1. zinc-blende GeSi (F-43m), Co on Si's site: HSE (remark: less sure for a partly filled d or f shell; this method missed its lab check) transition level above valence band (0/-1) 0.36 eV, transition level below conduction band (0/-1) 0.73 eV, transition level above valence band (-1/-2) 0.79 eV, transition level below conduction band (-1/-2) 0.30 eV
2. added Cu atom in a-Sc2O3, mean over cells' lowest sites: PBEsol on r2SCAN geometries (remark: not checked against measurements; a learned potential made the glass) transition level above valence band (+2/+1) 1.11 eV, transition level above valence band (+1/-1) 3.13 eV
3. zinc-blende GaP (F-43m), O on P's site next to Zn on Ga's site, net spin 0 μB at charge 0 and 1 μB at charge -1: HISS (remark: one charge is never the lowest (negative U); this method missed its lab check) transition level above valence band (0/-1) 2.27 eV, transition level below conduction band (0/-1) 0.27 eV
4. adsorbed Se atom on suspended single-layer penta-PdSe2: dielectric-dependent range-separated hybrid r2SCAN (remark: a charge is only barely stable; such values missed their lab check) transition level above valence band (+1/0) 0.04 eV, transition level below conduction band (+1/0) 2.77 eV, transition level relative to the vacuum level (+1/0) -6.26 eV
5. cuprite cuprous oxide, N_i center: r2SCAN with HSE06 band edges (remark: a lower state may be missing; spin-orbit coupling matters here, and is left out; the carriers probably lie mostly on the host's atoms) transition level above valence band (+1/0) 0.95 eV, transition level below conduction band (+1/0) 1.08 eV, transition level above valence band (0/-1) 1.36 eV, transition level below conduction band (0/-1) 0.67 eV
6. silicon, H_i–Sn_Si pair, net spin 0 μB at charge +1 and 1 μB at charge 0, in a metastable form at charge +1: HISS (remark: one charge is never the lowest (negative U); this method missed its lab check) transition level above valence band (+1/0) 0.21 eV, transition level below conduction band (+1/0) 1.21 eV
7. germanium, Ta_Ge center, in its lowest form at each charge: HSE transition level above valence band (0/-1) 0.32 eV, pressure coefficient of the transition level's height above the valence band (0/-1) 5 meV/GPa, pressure coefficient of the transition level's depth below the conduction band (0/-1) 46 meV/GPa
8. gallium nitride, V_Ga–Sn_Ga pair, net spin 2 μB at charge 0 and 1 μB at charge -1: HISS (remark: this method missed its lab check) transition level above valence band (0/-1) 1.98 eV, transition level below conduction band (0/-1) 2.08 eV
9. zinc-blende cadmium sulfide (F-43m, cubic), Ge_S center: r2SCAN with HSE06 band edges transition level above valence band (0/-1) 1.68 eV, transition level below conduction band (0/-1) 0.42 eV
10. baddeleyite-type hafnium oxide, Si_Hf center, in its lowest form at each charge: DD-r2SCAN (remark: not checked against measurements) transition level above valence band (0/-1) 5.19 eV, pressure coefficient of the transition level's height above the valence band (0/-1) 31 meV/GPa, pressure coefficient of the transition level's depth below the conduction band (0/-1) -23 meV/GPa
11. Cr on W's site beside a vacancy of S in free-standing monolayer 2H-WS2: HSE (remark: such values missed their lab check) transition level above valence band (+1/0) 0.00 eV, transition level below conduction band (+1/0) 2.36 eV, transition level relative to the vacuum level (+1/0) -6.11 eV, transition level above valence band (0/-1) 1.18 eV, transition level below conduction band (0/-1) 1.18 eV, transition level relative to the vacuum level (0/-1) -4.93 eV
12. Re_Mo defect in freestanding single-layer 2H-MoS2 at +2% biaxial strain: HSE (remark: depends on the cell's size; such values missed their lab check) transition level above valence band (+1/0) 1.17 eV, transition level below conduction band (+1/0) 0.58 eV, transition level relative to the vacuum level (+1/0) -5.11 eV
13. chromium atom replacing platinum in a free-standing 1T-PtSe2 monolayer: dielectric-dependent range-separated hybrid r2SCAN (remark: such values missed their lab check) transition level above valence band (+1/0) 0.19 eV, transition level below conduction band (+1/0) 2.28 eV, transition level relative to the vacuum level (+1/0) -6.25 eV, transition level above valence band (0/-1) 0.98 eV, transition level below conduction band (0/-1) 1.49 eV, transition level relative to the vacuum level (0/-1) -5.46 eV
14. zinc oxide, Mo_Zn center: DD-RSH-CAM (remark: less sure for a partly filled d or f shell; the host's gap may be too wide) transition level above valence band (+4/+3) 1.12 eV, transition level below conduction band (+4/+3) 2.82 eV, transition level above valence band (+3/+2) 1.93 eV, transition level below conduction band (+3/+2) 2.01 eV
15. β-Ga2O3 (C2/m), Te on O's site, on the O site with 3 Ga neighbours at a mean 1.91 Å, net spin 0 μB at charge +4 and 1 μB at charge +3: HISS (remark: the same atoms are lower as another defect; one charge is never the lowest (negative U); an unsure charge correction; this method missed its lab check) transition level above valence band (+4/+3) 2.63 eV, transition level below conduction band (+4/+3) 2.76 eV
16. extra Se atom at an interstitial site inside free-standing monolayer InSe: rev-vdW-DF2 (remark: its spin or shape changed in this method; such values missed their lab check) transition level above valence band (+1/0) -0.21 eV, transition level below conduction band (+1/0) 1.67 eV, transition level relative to the vacuum level (+1/0) -6.37 eV